First-principles data

DFT-r2SCAN gives CrNb8O7Ti (space group P4/mmm) a volume of 13 Å³/atom.
r²SCAN+rVV10 predicts that AlCd2SbSe2 (space group R3m) has a formation energy of -0.6 eV/atom.
r²SCAN+rVV10 predicts that the (110) surface of HgMgTe4Zn2 (space group I-4) has a surface energy of 0.4 J/m2.
DFT-r2SCAN predicts that the (11-22) surface of ScZn2 (space group P63/mmc) has a surface energy of 1.4 J/m2.